Simulation summary

compound & space group & case & method & remark & result \\
\hline
monoclinic La3Pt2Si4 & C2/m & - & OFR2 & - & density of states N(E) averaged over approximately E_F ± 0.2 eV 0.542 states/eV per atom \\
orthorhombic Ag2Nb3Se6Te & Amm2 & (010) face, 5.1 Å film & optB88-vdW & - & density of states N(E) averaged over approximately E_F ± 0.2 eV 0.476 states/eV per atom \\
hexagonal Zr6Ga2Al & P-62m & (10-10) face, 6.5 Å film & r²SCAN & - & density of states N(E) averaged over approximately E_F ± 0.2 eV 1.751 states/eV per atom \\
tetragonal MgYSc & P4/nmm & (100) face, 6.7 Å film & r²SCAN & - & density of states N(E) averaged over approximately E_F ± 0.2 eV 1.477 states/eV per atom \\
WTiO4 & I41md & (110) surface, 11.9 Å film & r²SCAN & - & density of states N(E) averaged over approximately E_F ± 0.2 eV 0.448 states/eV per atom \\
Hf2N & P-3m1 & (11-20) surface, 14.4 Å film & optB86b-vdW & - & density of states N(E) averaged over approximately E_F ± 0.2 eV 0.725 states/eV per atom \\
Ni2CuAl4 & R-3m & (11-20) surface, 8.1 Å film & HSE06 & - & density of states N(E) averaged over approximately E_F ± 0.2 eV 0.377 states/eV per atom \\
tetragonal CrIr2Zn & P4/mmm & (110) face, 5.8 Å film & vdW-DF-cx & doubtful & density of states N(E) averaged over approximately E_F ± 0.2 eV 0.961 states/eV per atom; electron spin polarization in an energy window around E_F 21.31 %; largest atomic spin magnetic moment 1.731 μ_B \\
cubic RuCuAl2 & Fm-3m & (110) face, 6.3 Å film & BEEF-vdW & - & density of states N(E) averaged over approximately E_F ± 0.2 eV 0.448 states/eV per atom \\
VWCr2 & Fm-3m & (110) surface, 8.3 Å film & MVS & - & density of states N(E) averaged over approximately E_F ± 0.2 eV 0.852 states/eV per atom \\
rhombohedral BaZnAl2 & R-3m & (11-20) face, 8.6 Å film & PBEsol & - & density of states N(E) averaged over approximately E_F ± 0.2 eV 0.680 states/eV per atom \\
Ta2Co3Sn & - & (10-10) film, about 13 Å thick (on the ordered crystal's own axes), with Ir for the outermost Co & PBEsol & - & density of states N(E) averaged over approximately E_F ± 0.2 eV 1.211 states/eV per atom \\
rhombohedral BaSrCuGe & R3m & (11-20) face, 6.5 Å film & optB88-vdW & - & density of states N(E) averaged over approximately E_F ± 0.2 eV 0.633 states/eV per atom \\
tetragonal Zr4Zn3Al & P4/mmm & (110) face, 4.3 Å film & HSE06 & - & density of states N(E) averaged over approximately E_F ± 0.2 eV 0.855 states/eV per atom \\
tetragonal Ti4Fe & I4/m & (100) face, 3.5 Å film & r²SCAN+rVV10 & - & density of states N(E) averaged over approximately E_F ± 0.2 eV 1.091 states/eV per atom \\
tetragonal HfAu5Zn4 & P4/mmm & (110) face, 6.6 Å film & r²SCAN & doubtful & density of states N(E) averaged over approximately E_F ± 0.2 eV 0.459 states/eV per atom \\
hexagonal HfAgZn & P-62m & (10-10) face, 20.1 Å film & PBEsol & - & density of states N(E) averaged over approximately E_F ± 0.2 eV 0.675 states/eV per atom \\
tetragonal Ti2Ru3Ga & P4/mmm & - & HSE12s & - & density of states N(E) averaged over approximately E_F ± 0.2 eV 0.343 states/eV per atom \\
trigonal Co3AuSn2 & P-3m1 & (10-10) face, 3.7 Å film & LDA & doubtful & density of states N(E) averaged over approximately E_F ± 0.2 eV 1.797 states/eV per atom \\
Pt8Ag & P-31m & - & PBEsol & - & density of states N(E) averaged over approximately E_F ± 0.2 eV 1.450 states/eV per atom; Voigt–Reuss–Hill shear modulus 74.97 GPa; Young's modulus E in the Hill approximation 205.7 GPa; C11 381.3 GPa; C12 217.4 GPa; C13 202.2 GPa \\
orthorhombic V2MoB4 & Immm & - & OFR2 & - & density of states N(E) averaged over approximately E_F ± 0.2 eV 0.398 states/eV per atom \\
Hf2ZrCoCu2Al3 & Amm2 & - & r²SCAN+rVV10 & - & density of states N(E) averaged over approximately E_F ± 0.2 eV 0.645 states/eV per atom \\
ZrNiCuAl & F-43m & (110) surface, 6.5 Å film & HSE12s & - & density of states N(E) averaged over approximately E_F ± 0.2 eV 0.496 states/eV per atom \\
monoclinic TaMo3 & C2/m & (100) face, 7.9 Å film & r²SCAN & - & density of states N(E) averaged over approximately E_F ± 0.2 eV 0.886 states/eV per atom \\
orthorhombic Y2Co2Zn & Immm & (100) face, 8.1 Å film & PBEsol & - & density of states N(E) averaged over approximately E_F ± 0.2 eV 0.907 states/eV per atom \\
Pd4AuSn & C2/m & (100) surface, 8.4 Å film & HSE06 & - & density of states N(E) averaged over approximately E_F ± 0.2 eV 0.280 states/eV per atom \\
orthorhombic TaWMo2 & Immm & (010) face, 9.0 Å film & LDA (VWN) & - & density of states N(E) averaged over approximately E_F ± 0.2 eV 0.729 states/eV per atom \\
tetragonal Rh4Pt5Zn & P4/mmm & - & r²SCAN & - & density of states N(E) averaged over approximately E_F ± 0.2 eV 1.389 states/eV per atom \\
cubic La2InGa & Fm-3m & (110) face, 13.5 Å film & rev-vdW-DF2 & - & density of states N(E) averaged over approximately E_F ± 0.2 eV 0.826 states/eV per atom \\
tetragonal Ca4Pd2N & I4/mmm & (100) face, 9.3 Å film & PBEsol & doubtful: the k-mesh, or the interpolation on it, may be too coarse & density of states N(E) averaged over approximately E_F ± 0.2 eV 0.374 states/eV per atom \\
hexagonal HfZr2 & P6/mmm & (10-10) face, 12.9 Å film & HSE06 & - & density of states N(E) averaged over approximately E_F ± 0.2 eV 0.666 states/eV per atom \\
hexagonal Ti4C2PSe & P-6m2 & - & PBEsol & - & density of states N(E) averaged over approximately E_F ± 0.2 eV 0.399 states/eV per atom; Voigt–Reuss–Hill shear modulus 133.4 GPa; Young's modulus E in the Hill approximation 324.1 GPa; C11 327.2 GPa; C12 101.5 GPa; C13 122.4 GPa \\